Computed values

Q: What does r²SCAN give for MnNi₄Al₃ (R3̄m)?
A: The heat of formation is -0.58 eV atom⁻¹.

Q: What does r²SCAN give for Bi₅Ir₂O₁₂ (C2/m)?
A: The heat of formation is -1.12 eV atom⁻¹.

Task: estimate the diffusion Monte Carlo on cohesion (with LDA's fixed nodes) result for spinel magnesium thioaluminate.
Answer: E_coh (DMC) 4.30 eV atom⁻¹

Q: What does r²SCAN give for Bi₂MgSnO₆ (R3)?
A: The ρ is 8.17 g/cm3, the E_compound − E_competing phases is 31 meV per atom and the energy of cohesion is 4.44 eV atom⁻¹.